DFT results

triclinic Sb₆O₅F₈ (space group #1) by r²SCAN+rVV10 → nearest-neighbour bond length d(Sb–F) 1.93 angstrom, nearest-neighbour bond length d(Sb–O) 1.94 angstrom
hexagonal RhCe₂Si₃ (space group #191) by r2SCAN meta-GGA → minimum Si–Si interatomic distance 2.37 angstrom, nearest-neighbour bond length d(Rh–Si) 2.38 angstrom, nearest-neighbour bond length d(Ce–Rh) 3.17 angstrom, nearest-neighbour bond length d(Ce–Si) 3.17 angstrom